Simulation summary

According to DFT-PBEsol, Rh8Ge [I4/mmm] has a formation energy of -0.07 eV/atom.
According to MACE-MPA-0 (machine-learned potential), Au7CoSi2 [I4/mmm] has a formation energy of 0.11 eV/atom.
At the hybrid DFT (HSE06) level, SnZn2PbS4 [Pmmm] (remark: doubtful: it includes the strain energy of another functional's geometry) shows a formation energy of -0.36 eV/atom.
At the RPA@PBEsol level, Pt5Mo [P-62m] (remark: doubtful: it includes the strain energy of another functional's geometry) shows a formation energy of -0.20 eV/atom.
At the DFT-PBEsol level, CuCr5 [P4/mmm] shows a formation energy of 0.20 eV/atom.
At the hybrid DFT (HSE06) level, Zr4TaGe3 [I4/mcm] shows a formation energy of -0.83 eV/atom.
According to hybrid DFT (HSE06), Lu3LaAs4 [Cmmm] (remark: doubtful: it includes the strain energy of another functional's geometry) has a formation energy of -1.70 eV/atom.
According to MACE-MPA-0 (machine-learned potential), ordered Hg0.25Zn0.75S0.25Te0.75 [R3m] has a formation energy of -0.41 eV/atom.
According to BEEF-vdW, VTiZr2S8 [P-3m1] has a formation energy of -1.32 eV/atom.
At the RPA@r2SCAN level, AlAg2Ti [Fm-3m] shows a formation energy of -0.08 eV/atom.
At the SCAN level, Zr8C4N [P-4m2] (remark: doubtful: it includes the strain energy of another functional's geometry) shows a formation energy of -0.97 eV/atom.
At the vdW-DF-C09 level, HfCdN2 [P3m1] shows a formation energy of -1.17 eV/atom.
At the DFT (LDA) level, H3S2 [P1] (remark: doubtful: it includes the strain energy of another functional's geometry) shows a formation energy of -0.22 eV/atom.
At the LAK level, Sr4PbSe5 [I4/mmm] (remark: doubtful: it includes the strain energy of another functional's geometry) shows a formation energy of -1.98 eV/atom.
At the PET-MAD-S 1.6+D3(BJ) (machine-learned potential) level, Al2Se5 [C2/m] shows a formation energy of -0.68 eV/atom.
At the SCAN level, Sn2PbS3 [P-3m1] (remark: doubtful: it includes the strain energy of another functional's geometry) shows a formation energy of -0.46 eV/atom.